Calculated properties

Within HSE06 hybrid DFT, Au2 Mn1 Rh1 S4 (P2) (superlattice with 1/1 periodicity) (remark: doubtful: the cell isn't fully relaxed) is found to have a theoretical bandgap of 0.00 eV.